First-principles data

1. CoNi2 (Immm, No. 71), S at an interstitial site: DFT-r2SCAN S–host binding energy for a single guest atom -2.24 eV, relaxation volume of one S interstitial 17.8 Å3, change in the cell's net magnetic moment due to a single sulfur interstitial -1.55 μ_B
2. Sc3In2Te6 (C2/m, No. 12), S at an interstitial site: r2SCAN+rVV10 (remark: with the framework broken) S–host binding energy for a single guest atom 0.31 eV
3. La5RhGa2 (Pbam, No. 55), S at an interstitial site: DFT-r2SCAN S–host binding energy for a single guest atom 3.38 eV, relaxation volume of one S interstitial 18.5 Å3, change in the cell's net magnetic moment due to a single sulfur interstitial 0.62 μ_B
4. Sc5SbTe5 (C2/m, No. 12), S at an interstitial site: r2SCAN+rVV10 S–host binding energy for a single guest atom -0.07 eV, relaxation volume of one S interstitial 26.7 Å3, change in the cell's net magnetic moment due to a single sulfur interstitial 0.00 μ_B
5. CaAu3Ga3 (P21/m), interstitial S: DFT-r2SCAN (remark: with one Au atom pushed out of its site, with the framework broken) S–host binding energy for a single guest atom 0.41 eV